We ran r2SCAN on Li2SrSiO4 [No. 121] and found that its net spin moment is 0.00 μ_B/atom. When GaNb3N4 [Pm-3m] is calculated with r2SCAN, for the best-conducting or the mean polarisation, the first plasmon energy E_p (best-conducting or mean polarisation) is 3.33 eV. We ran r2SCAN on a (001) slab of Mo6Fe11C5 [No. 12] and found that its surface formation energy is 2.48 J m⁻². When SrCaYBiO6 [No. 4] is calculated with r2SCAN, the theoretical Kane energy at the minimum direct band gap is 0.03 eV. When the (100) surface of Hf5Si4 [P41212] is calculated with r2SCAN, the surface formation energy is 2.10 J m⁻². We ran r2SCAN+DMFT at 600 K with no U on the anions, paramagnetic, from the conductivity under 0.5 eV on Ti3SnN2 [No. 194] and found that its plasma energy from the DMFT conductivity integrated up to 0.5 eV is 4.65 eV. When LiAlSe2 [No. 33] is calculated with strained cells' levels (r2SCAN, without spin-orbit coupling), the CBM deformation potential E_def is 2.9 eV. When Hf6Zr3N [No. 36] is calculated with r2SCAN, the mass density is 10.84 g/cc, the decomposition energy ΔE_d (compound minus competing phases) is 21 meV per atom, the atomization energy per atom is 6.42 eV per atom and the DOS at E_F is 0.64 per eV per atom. When Ba2VO4 [No. 14] (gap: own, wavelength: 2000, pitch: 900, height: 1000) is calculated with Meep, on r2SCAN+U, the flat-lens zone efficiency at λ = 2000 nm is 30 %. When the (010) surface of YTaN2 [Pnma] is calculated with r2SCAN, the work function Φ is 3.48 eV. We ran r2SCAN, harmonic on ZnPdF6 [No. 148] and found that its max. phonon freq. (r2SCAN) is 654 cm-1, its lowest r2SCAN phonon frequency at zone-boundary points q = G/2 (negative if imaginary) is 70 cm-1, its r2SCAN first phonon gap ω_top/ω_bottom (no gap = 1) is 1.49, its square root of the one-axis MSD of fluorine atoms at 0 K calculated with the r²SCAN functional is 0.0626 Å, its centroid of the r2SCAN partial phonon DOS of F is 324.1 cm-1 and its fluorine mean force constant ⟨F⟩ calculated with r2SCAN is 151 N/m. When orthorhombic CaVO3 is calculated with r2SCAN (remark: the magnetic order is undecided), the maximum magnetic moment on an individual atom is 0.81 μ_B, the magnetisation μ_0M is 0.22 T, the Fermi-level spin polarization magnitude is 100 % and the E(lowest non-FM order) − E(FM) is 4 meV per magnetic atom. We ran r2SCAN+rVV10 on BaIn2Ge2 [No. 164] and found that its average volume per atom is 28.0 Å^3/atom. We ran r2SCAN+rVV10 on Pd4Pt5 [No. 139] and found that its B_0 is 241 GPa. We ran r2SCAN+U on Rh2TeO6 [Pnnm] and found that its lattice thermal conductivity along the a axis at 300 K from the Boltzmann transport equation with r2SCAN+U is 27.15 W m-1 K-1, its lattice thermal conductivity along the b axis at 300 K (BTE, r2SCAN+U) is 31.92 W m-1 K-1, its r²SCAN+U Boltzmann transport lattice thermal conductivity κ_lat along [001] at 300 K is 40.44 W m-1 K-1, its largest eigenvalue of κ_lat (r2SCAN+U, phonon BTE, T = 300 K) is 40.44 W m-1 K-1, its phonon mean free path at 50% cumulative lattice thermal conductivity at 300 K (BTE, r2SCAN+U) is 87.0 nm and its average κ_L at 300 K without isotope scattering (r2SCAN+U, phonon BTE) is 33.74 W m-1 K-1. We ran r2SCAN, for the best-conducting or the mean polarisation on PbPt2Te3 [No. 164] (remark: above a zero of ε1 at 1.01 eV that is too damped to count) and found that its first plasmon energy E_p (best-conducting or mean polarisation) is 17.04 eV.